O_i in a-In-Ga-Zn-O (In:Ga:Zn = 2:1:1), charge state -1, bond lengths O–Ga 1.94 and 1.98 Å, O–In 2.29 Å by r²SCAN (remark: a learned potential made the glass; a lower form of another sort isn't counted) => Bader partial charge on that oxygen -1.06 e